| Formula | Space group | Method | Result |
|---|---|---|---|
| MgNiO₃ | #163 | HSE | calculated band gap 2.72 eV |
| ZrTi₂C₃ | #164 | r²SCAN | total magnetic moment per atom 0.00 μB/atom |